Compound & Case & Functional & Remark & log10(net TOF / s⁻¹) at 150 °C, without competing reactions & log10(net TOF / s⁻¹) at 250 °C, without competing reactions & log10(net TOF / s⁻¹) at 350 °C, without competing reactions & log10(net TOF / s⁻¹) at 450 °C, without competing reactions \\
\hline
amorphous HfO$_2$ film surface with an areal OH density of 6.7/nm² & reaction C4H11O3Si* + H* → C4H10 + H2O3Si* at a full inhibitor layer of butyltrihydroxysilane (bound by Si(nBu)(OH)3 + OH* → SiC4H11O3* + H2O; 4.2 per nm²), 1.19 nm² of surface per supercell & transition-state theory on optB88-vdW//r2SCAN+rVV10 & r2SCAN+rVV10 missed its lab check on layers' densities and losses; a higher saddle may lie on the way; one patch of a glass that a learned potential made; other bonds change too; the loss may only thin the layer; with estimated vibrations & -18.3 & -12.3 & -8.2 & -5.2 \\